compound & space group & system & method & remark & result & observed \\
\hline
Cu3Fe8GeO16 & P-4m2, no. 115 & - & r²SCAN+U & the magnetic order is undecided & largest atomic moment 3.94 μB; magnetisation 0.04 T; size of the spin polarisation at Fermi level 100 %; lead of parallel spins over the best other order -39 meV per magnetic atom & - \\
TiMoCo2Ge2 & Pmn21 & - & r²SCAN+rVV10 & - & density 8.51 g/cm³; energy above competing phases 82 meV/atom; cohesive energy 5.19 eV/atom; states at Fermi level 0.48 per eV per atom & - \\
MoSe & Pmm2 & - & r²SCAN+rVV10 & - & density 7.39 g/cm³; energy above competing phases 66 meV/atom; cohesive energy 4.85 eV/atom; states at Fermi level 0.16 per eV per atom & - \\
Ru3Ge7 & Im-3m, no. 229 & (110) surface & r2SCAN & - & surface energy 1.27 J/m2 & - \\
BiOF & Pbcm, no. 57 & - & r2SCAN & - & density 9.16 g/cm³; energy above competing phases -25 meV/atom; cohesive energy 3.95 eV/atom & BiOF (zavaritskite, P4/nmm): density = 9 g/cm³ (measured specific gravity) \\
CoHfSnO6 & P-1, no. 2 & - & r²SCAN+U+rVV10 & - & largest atomic moment 0.98 μB; magnetisation 0.00 T; lead of parallel spins over the best other order -10 meV per magnetic atom & - \\
W2MnB4 & Immm, no. 71 & - & PBEsol & - & energy of formation -0.31 eV/atom & - \\
fluorite CdF2 & - & - & HSE06 & - & theoretical band gap 5.21 eV & band gap = 8.0 eV (cubic fluorite) \\